Simulation summary

An O atom (bonded to 2 In and 1 Ga at 1.83 to 2.12 Å) in a-InGaZnO$_{4}$ cooled at a rate of 3 × 10¹² K/s (pristine, quenched model 7) was studied in LAK on r2SCAN geometries (remark: such values missed their lab check; a learned potential made the glass), where its NQCC C_Q for ¹⁷O equals 4.88 MHz.